{"formula": "ScNbP2I2", "sg": "#6", "xc": "PBE+D3(BJ)", "mean distance from the I site to its 3 nearest neighbours [Å]": 2.974}